DFT results

crystal  space group  functional  result
Sc4Mg3  I4/mmm  DFT (r2SCAN)  number of electrons in occupied 3d states per Sc atom 2.0; DOS-weighted average of E − EF over occupied Sc 3d states -0.89 eV
Nb13Rh3  Amm2  DFT (r2SCAN)  spectral extent of optical hyperbolicity 0.00 eV; mean imaginary dielectric constant ε₂ due to interband transitions at wavelengths of 800 to 2500 nm 73
Rh2Mg2Ge  P4/mbm  DFT (r2SCAN)  number of electrons in occupied 4d states per Rh atom 8.7; DOS-weighted average of E − EF over occupied Rh 4d states -2.95 eV; number of electrons in occupied 4s states per Ge atom 1.5; DOS-weighted average of E − EF over occupied Ge 4s states -9.80 eV; number of electrons in occupied 4p states per Ge atom 3.1; DOS-weighted average of E − EF over occupied Ge 4p states -4.24 eV
Ga2CuLa  Cmmm  DFT (r2SCAN)  shortest Cu–Ga bond length 2.45 Å; shortest La–Cu bond length 3.26 Å
GaCoMnCr  F-43m  DFT (r2SCAN)  shear elastic modulus 73.7 GPa; modulus of elasticity in tension 185 GPa; Poisson's ratio 0.25; calculated density 7.61 g/cm3; hydrostatic bulk modulus 124 GPa; universal anisotropic index 2.0
C10H11NO4S  P-1  hybrid DFT (HSE06)  theoretical minimum direct band gap 3.16 eV; theoretical Eg^SOC 3.09 eV
Hf2GeAs3  P-4m2  DFT (r2SCAN)  volume per atom 18.6 Å^3/atom
SnP2O7  P-1  DFT (r2SCAN)  avg. Bader charge (Sn) 2.79 e; avg. Bader charge (P) 3.92 e; avg. Bader charge (O) -1.52 e